First-principles data

crystal, space group, method, theoretical E_g (direct) [eV]
Sc₂S₂Se, "Immm, no. 71", r2SCAN, 1.927